## Al<sub>3</sub>YO<sub>6</sub>, (100) film, thickness ≈ 10 Å, indices referred to the ordered cell
HSE06 results
computed minimum vertical band gap: 4.175 eV

## LuTeH (No. 187)
HISS results
computed minimum vertical band gap: 2.616 eV
hole eff. mass (directional harmonic avg.): 0.196 m₀

## WZnO<sub>4</sub>, (001) film, ~8 Å slab cut parallel to {101} of the tetragonal parent structure, with S occupying the outermost O sites
HSE06 results
computed minimum vertical band gap: 2.133 eV

## Ga<sub>2</sub>InBAs<sub>4</sub>(010) surface (No. 8), 9.8 Å thick film
HSE06 results
computed minimum vertical band gap: 1.459 eV